| Formula | Case | Theory | Remark | Result |
|---|---|---|---|---|
| alpha-silicon nitride | Ce incorporated on the Si sublattice, substitutional on Wyckoff letter c (multiplicity 6), nitrogen coordination number 4, mean neighbour distance 1.74 Å | r²SCAN | - | Bader charge of the Ce atom in charge state +1 2.15 e; Bader charge of the Ce atom in charge state 0 2.13 e; Bader charge of the Ce atom in charge state -1 1.93 e; Bader charge of the Ce atom in charge state -2 1.56 e |
| vacuum-separated Hf0.5Zr0.5O2 (001) slab containing 6 cation layers and constructed from the monoclinic structure (space group P21/c) | Hf/Zr alternating plane by plane, coverage of 2 added O (as peroxide) per 27 Å² on each face | r2SCAN+rVV10 | not checked against measurements | avg. O bond length (O CN = 3, higher-E_vac side) 2.06 Å; average Bader charge of O bonded to 3 cations at the surface with the higher vacuum level -1.28 e; avg. O bond length (O CN = 4, higher-E_vac side) 2.24 Å; average Bader charge of O bonded to 4 cations at the surface with the higher vacuum level -1.37 e; mean bond length of peroxide O bound to 1 cation (at the face with the higher vacuum level) 2.02 Å; mean Bader charge of peroxide O bound to 1 cation (at the face with the higher vacuum level) -0.52 e |
| gas-phase reaction NiMe2(cod) → NiMe(cod) + Me | cod: 1,5-cyclooctadiene | r2SCAN-D4//PBE0-D3(BJ) | - | BDE_298 199.7 kJ/mol |
| gaseous SiCl(OH2) | name: aquachlorosilicon | ωB97M-V//ωB97X-D3(BJ) | not checked against measurements | adiabatic ionisation potential (AIP) 6.07 eV |